Simulation summary

When rhombohedral Cu2SnCl6 (No. 148) is calculated with DFT-LDA, the elastic constant C33 is 33.95 GPa, the elastic constant C44 is 9.56 GPa and the Poisson's ratio from the Hill-averaged bulk and shear moduli is 0.310.
We ran HSE06 hybrid DFT on tetragonal BeZnTe2 (No. 115) (+1.6% axial strain in the [110] direction) and found that its computed lowest direct band-gap energy E_dir is 2.784 eV.
When tetragonal SnAgIn (No. 129) is calculated with sX-LDA, the DOS within ~0.2 eV of E_F is 0.338 states/eV per atom.
We ran r2SCAN meta-GGA on trigonal B3N2As (No. 156) (at a pressure of 2 GPa) and found that its electron-phonon resistivity at 300 K is 25.1 μΩ·cm.
We ran BEEF-vdW on tetragonal Ta2RuNi (No. 123) and found that its volume is 15.3 Å³ per atom.
When cubic NiAlP (No. 216) is calculated with DFT-LDA, the formation energy per atom is -0.58 eV per atom.
When monoclinic ordered Hf0.75Zr0.25O2 (No. 10) is calculated with r2SCAN meta-GGA (remark: doubtful), the CBM effective mass is 0.98 mₑ.
We ran GGA-PBEsol on rhombohedral LiSrP (No. 166) and found that its formation energy per atom is -0.89 eV per atom.
We ran SevenNet-l3i5 (machine-learned potential) on tetragonal CaCuSn (No. 129) and found that its volume is 24.0 Å³ per atom.
When monoclinic Tl2In3Cl2Br3 (No. 8) is calculated with BEEF-vdW, the formation energy per atom is -1.01 eV per atom.
When K2V2Br5Cl (Amm2) is calculated with HSE06 hybrid DFT (remark: not the ground state), the computed VBM–CBM gap is 3.22 eV.
We ran PBEsol on HSE06 bands + SOC on rhombohedral BeZnSe2 (No. 160) (+2% axial strain in the [0001] direction) and found that its directionally averaged electron mobility at 300 K is 324.1 cm2/V·s, its longitudinal electron mobility (parallel to stress, 300 K) is 368.3 cm2/V·s, its average electron mobility perpendicular to the stress at 300 K is 302.0 cm2/V·s, its Tr(μ_h)/3 at T = 300 K is 122.4 cm2/V·s, its hole mobility parallel to the applied stress at 300 K is 46.59 cm2/V·s and its average hole mobility perpendicular to the stress at 300 K is 160.3 cm2/V·s.
When monoclinic ordered Cs0.5Rb0.5KAuSb (No. 6) (-1.5% equibiaxial strain in (001), other strain components zero) is calculated with PBE0, the computed lowest direct band-gap energy E_dir is 2.283 eV.
We ran r2SCAN meta-GGA on rhombohedral LuGaAl2Se6 (No. 160) and found that its formation energy per atom is -1.16 eV per atom.
When rhombohedral SrCaNI (No. 160) is calculated with r2SCAN meta-GGA (remark: without LO-TO splitting), the highest phonon wavenumber at q = 0 (without LO–TO splitting) is 372 cm^-1.
We ran r2SCAN meta-GGA on trigonal BeZn2Se3 (No. 156) and found that its formation energy per atom is -0.84 eV per atom.